DFT results

| crystal | symmetry | system | method | median free path (heat carriers) [nm] | median speed (heat carriers) [km/s] | median lifetime (heat carriers) [ps] |
|---|---|---|---|---|---|---|
| monoclinic Sr2GeO4 (strontium orthogermanate) | No. 14 | T = 300 K | DFT (r2SCAN) | 15 | 2.6 | 4.6 |